[HSE] InN (F-43m), (110) surface, 8.8 Å film: calculated E_g = 1.2 eV; vs expt.: bulk InN (zincblende, F-43m): band gap 0.61 eV (direct)